DFT results

La on Ti's site in a stack of monoclinic HfO2(001) between Ti3AlC(001) electrodes, in the electrode's outer plane at interface 1, at a site bonded to 4 Al + 1 C + 1 O, 7.5×10¹³ per cm² by LAK (remark: one site in one model; far spins add noise; not checked against measurements) → defect formation energy with EF fixed at the electrode's Fermi level and bulk dhcp La and hcp Ti as reservoirs 1.08 eV
clean ruthenium (0001) surface, reaction Hf(MeCp)2Me(OMe) → C14H19HfO* + H* (by C-H scission; Hf(MeCp)2Me(OMe) = methoxo(methyl)bis(methylcyclopentadienyl)hafnium) at a full inhibitor layer of bis(dimethylamino)dimethylsilane (bound by SiMe2(NMe2)2 → SiC6H17N2* + ½ H2; 1.9 per nm²), in-plane cell area 1.57 nm² by r2SCAN+rVV10 (remark: the inhibitors move aside, over an unknown barrier) → reacting C-H distance at the transition state 1.52 Å, reacting H-Ru distance at the transition state 2.10 Å, reacting C-Ru distance at the transition state 2.34 Å
clean tungsten (110) surface, reaction Mo(MeCp)(CO)2(NO) → O* + C8H7MoNO2* (Mo(MeCp)(CO)2(NO) = dicarbonyl(methylcyclopentadienyl)(nitrosyl)molybdenum) at a full inhibitor layer of butanethiol (bound by BuSH → C4H9* + S* + ½ H2; 2.7 per nm²), 1.48 nm² surface unit cell, gas-phase pressure of 10 Pa by transition-state theory on rev-vdW-DF2//r2SCAN+rVV10 (remark: not checked against measurements; from a constrained structure, not a true saddle; its electronic state is in doubt; the inhibitors move aside, over an unknown barrier; the top may be a constrained point on the way into the layer; with estimated vibrations) → Arrhenius activation energy of the reaction from the adsorbed state at 250 °C 0.91 eV, common logarithm of the forward reaction rate coefficient (per second, from the adsorbed state) at 250 °C 3.3, log10 of the back-reaction rate constant in s⁻¹ at 250 °C -28.2, log10 of the reactive sticking coefficient at 250 °C -9.1
tetragonal (P42/nmc) phase of ZrO2 doped with Sr on 6.25% of cation sites, with 3.12% of the O sites vacant for charge compensation, σ = 0, single SQS configuration, Zr30Sr2O62 by r2SCAN+rVV10 → Z*(Sr), mean 2.56 e, Z*(Zr), mean 5.40 e, Z*(O), mean -2.69 e
the gas-phase reaction La(OtBu)3 + NH3 → La(NH2)(OtBu)2 + tBuOH by CCSD(T)//PBE0-D3(BJ) (remark: not checked against measurements) → reaction enthalpy at 298 K 91.8 kJ mol⁻¹
CaRhIn4 in Pmma, r2SCAN structure, axes b < c < a by HSE06 + Boltzmann transport with a constant mean free path (remark: the same calculation in r2SCAN missed its lab check) → apparent carrier density 1/(e·abs(⟨RH⟩)) at 295 K 0.920 ×10²² cm⁻³, 295 K Hall mobility per nm of MFP 2.33 cm2/V·s
Ru2Si in Pnma, #62, paired Ru and Si vacancies by r2SCAN (remark: not checked against measurements; its lowest form is 2 × Ru vacancy plus Ru on Si's site; uses lower magnetic states in which it wasn't relaxed) → binding energy of the complex (2 × Ru vacancy and Ru on Si's site, energy released on pairing) 0.60 eV
substitutional Pt at the Nb site 3.3 Å below the Si-terminated NbSi2(10-12) surface by BEEF-vdW on rescaled rev-vdW-DF2 geometries (remark: the same calculation in rev-vdW-DF2 missed its lab check on pure metals) → E_f(Pt_Nb) with respect to solid Pt and Nb 1.17 eV, segregation energy E_seg with respect to the same type of site at a depth of 4.1 Å (negative if this site is favoured) -0.38 eV